Calculated properties

crystal, symmetry, system, method, remark, result, experiment
As5P, Aem2, -, LDA, -, formation energy from the elements 0.07 eV/atom, -
ZnCe2BaS5, I4/mcm, "neutral Ba antisite on the Ce site, 36-atom host supercell", PBEsol, -, theoretical largest spacing between adjacent energy levels near the Fermi level 0.861 eV; theoretical electronic gap between occupied and empty levels 0.000 eV, -
Ga3PAs2, Cmc21, "(110) surface, 11.6 Å film", optB88-vdW, -, theoretical smallest valence-to-conduction band gap at the same k-point 1.287 eV, -
PtIn4, P4/nbm, "(101) surface, 6.4 Å film", PBEsol, -, E_vac − EF 4.17 eV, -
Au3Ca4Sb, I4/mmm, "Ag substitutional on Au (14-fold site), 1-in-12 replacement", r2SCAN+rVV10, doubtful: it includes the strain energy of another functional's geometry, substitution energy E_sub 0.90 eV, -
FeCuCa2O3S, P4/nmm, "(100) surface, film thickness 5.6 Å", HSE06, -, ionization energy 3.67 eV, -
Cd3ZnZr8O2, P1, -, PBEsol, -, formation energy from the elements -0.88 eV/atom, -
Sc4S, R-3m, "(10-11) surface, 5.8 Å film", HSE12s, "doubtful: the cells may differ in a second way, such as a distortion that only some of them made, so their differences needn't come from the stated change", DOS within ~0.2 eV of EF 1.060 states/eV per atom, -
Sn3Pt2, R-3c, "(10-11) surface, film thickness 11.1 Å", r²SCAN, -, surface energy 1.04 J/m2, -
Sn3CuRh4La2, P-4m2, -, r²SCAN, -, DOS within ~0.4 eV of EF 0.574 states/eV per atom, -
Cu2MgSiS2TeSe, Cm, -, PBEsol+D3(BJ), -, formation energy from the elements -0.54 eV/atom, -
Ba5P3, P63/mcm, -, PBEsol, -, average volume per atom 34.4 Å³ per atom, -
AlGaBP3, P1, -, PET-OMat-S (machine-learned potential), -, B0 98 GPa, -
ordered MoS1.5Se0.5, Pmc21, -, r2SCAN+D3(BJ), -, average volume per atom 18.6 Å³ per atom, -
Al2IrLa, R3m, "(11-20) surface, film thickness 10.9 Å", HISS+SOC, -, theoretical electronic band gap 0.00 eV, -
In9Mg2Sr, P4/mmm, "Au substitutional on Mg, 1-in-8 replacement", PBEsol, -, substitution energy E_sub 0.23 eV, -
fergusonite YNbO4, C2/c, "C substituting for O (4-fold site), 1 in 16", mBEEF, -, theoretical largest spacing between adjacent energy levels near the Fermi level 1.376 eV; theoretical electronic gap between occupied and empty levels 1.376 eV, undoped YNbO4 (C2/c): optical gap 4.3 eV (luminescence excitation spectrum)
Cu2Ba3O6, I4/mmm, -, PBEsol, -, formation energy from the elements -1.78 eV/atom, -
PdZr2H2, I4/mmm, "(100) surface, film thickness 9.5 Å", LDA, -, E_vac − EF 4.10 eV, -
Ta5Pt, Cmmm, "(010) surface, 6.7 Å film", MACE-MPA-0 (machine-learned potential), -, surface energy 2.79 J/m2, -
InPdMg5, P4/mmm, "Ag substitutional on In, 1-in-4 replacement", OFR2, doubtful: it includes the strain energy of another functional's geometry, substitution energy E_sub 0.32 eV, -
Ta2PdAl3, P63/mmc, "(10-10) surface, 13.4 Å film", PBEsol, -, surface energy 2.31 J/m2, -
SrS2O6, R3, "atomically thin sheet, 1L", rVV10, -, theoretical electronic band gap 5.35 eV, -
Os2WCr5S8, P1, -, r2SCAN+rVV10, -, DOS within ~0.4 eV of EF 0.461 states/eV per atom, -